Simulation summary

[HSE06] Cd4HgSeTe4 in P1: computed band gap = 1.07 eV
[PBEsol] cubic V12Co3Pd in Fm-3: computed band gap = 0.00 eV
[HSE06] monoclinic Li3SbNi2O6(010) surface in C2/m, 4.5 Å film: computed band gap = 3.26 eV
[HSE06] trigonal BaMgAu2Al2(11-20) surface in P-3m1, 9.0 Å film: computed band gap = 0.00 eV
[HISS] cubic SrLaCoH6(110) surface in F-43m, 10.3 Å film (remark: doubtful): computed band gap = 0.59 eV
[LDA] rhombohedral CdHg4Se2Te3(11-20) surface in R3m, 6.8 Å film: computed band gap = 1.13 eV
[r2SCAN] monoclinic Y3Pt2Cd4 in C2/m: computed band gap = 0.00 eV
[PBEsol+D3(BJ)] Cd6S2Se3Te in P31m, (10-10) surface, 19.3 Å film: computed band gap = 1.07 eV